Computed values

[DFT (r2SCAN)] copper in Fm3̄m, complex of two titanium atoms replacing two copper atoms, supercell of 108 sites, pair distance 3.56 Å, ideal sites 3.57 Å apart, 4 shared host neighbours: change in the relaxation volume on pairing = 0.2 Å³, largest displacement of a host atom = 0.07 Å, Bader charge of Ti = 1.40 e, shortest Ti-Cu distance = 2.57 Å, displacement of Ti off the lattice site = 0.00 Å